When C3Ge2Zr in Imm2 is calculated with HSE06, the calculated min. direct gap is 1.580 eV.

We ran AM05 on NbAl4 in R-3m and found that its atomic volume is 16.7 A^3/atom.